Simulation summary

With DFT (PBEsol), we obtain for orthorhombic Ba<sub>2</sub>CuO<sub>3</sub> (Immm, No. 71) a formation energy of -2.05 eV per atom.
Calculations on tetragonal Mg<sub>2</sub>YNi<sub>2</sub> (I4/mmm, No. 139) with AM05 yield a formation energy of -0.16 eV per atom.
With DFT (PBEsol), we obtain for trigonal GaAl<sub>3</sub>As<sub>4</sub> (P-3m1, No. 164) a formation energy of -0.19 eV per atom.
Calculations on tetragonal Na<sub>3</sub>CdH<sub>5</sub> (I4/mcm, No. 140) with r2SCAN meta-GGA yield a formation energy of -0.14 eV per atom.
Calculations on hexagonal LiSr<sub>2</sub>AgSb<sub>2</sub> (P-6m2, No. 187) with MACE-MPA-0 (machine-learned potential) yield a formation energy of -0.85 eV per atom.
Calculations on monoclinic Al<sub>2</sub>Ga<sub>2</sub>N<sub>3</sub>P (Cm, No. 8) with HSE06 hybrid DFT yield a formation energy of -0.68 eV per atom.
Calculations on orthorhombic CaAg<sub>2</sub>SiS<sub>4</sub> (I222, No. 23) with MACE-MPA-0 (machine-learned potential) yield a formation energy of -0.81 eV per atom.
With DFT (PBEsol), we obtain for hexagonal HfPdSi (P-62m, No. 189) a formation energy of -0.98 eV per atom.
Calculations on triclinic TlHPbF<sub>6</sub> (P1, No. 1) with DFT (PBEsol) yield a formation energy of -1.84 eV per atom.
With DFT (PBEsol), we obtain for Ba5SrO2S4 (C2/m) a formation energy of -2.25 eV per atom.
Calculations on hexagonal Ta<sub>3</sub>CN<sub>2</sub> (P-62m, No. 189) with RPA@r²SCAN yield a formation energy of -0.96 eV per atom.
With HSE06 hybrid DFT, we obtain for hexagonal MnNbAl (P6<sub>3</sub>/mmc, No. 194) a formation energy of -0.19 eV per atom.